Computed values

Crystal; Space group; Functional; Reflectivity at 450 nm [%]; Reflectivity at 550 nm [%]; Reflectivity at 633 nm [%]; Reflectivity at 650 nm [%]
ZrCuIn; No. 63; r2SCAN; 47; 49; 52; 52
VSiTe; No. 129; r²SCAN+rVV10; 42; 44; 45; 46
Ti2NbIn; No. 63; r2SCAN; 50; 53; 52; 53
Sr2MgAg3Ga4; P-4m2; r2SCAN; 43; 74; 76; 76
NbNiRh; No. 38; r2SCAN; 57; 56; 58; 57
Mg2HfZr2; No. 139; r2SCAN; 60; 59; 63; 62
Zr2AuGa2; No. 127; r2SCAN; 48; 48; 50; 51
Mo2MnFe3; No. 194; r2SCAN; 61; 61; 63; 63
Hf2CTe; No. 160; r2SCAN; 38; 41; 45; 45
Ac4B4Br5; No. 12; r²SCAN+rVV10; 25; 25; 22; 22
TiPd8Al2; C2/m; r2SCAN; 63; 66; 65; 64
SrMgCu; No. 71; r2SCAN; 62; 67; 69; 70
Sr3Ge5; No. 63; r2SCAN; 48; 44; 40; 40
MgPd15Cu4; No. 123; r2SCAN; 63; 66; 68; 69
LaRh2Al3; No. 191; r2SCAN; 46; 44; 47; 48
YNi4Zn; F-43m; r2SCAN; 47; 63; 69; 69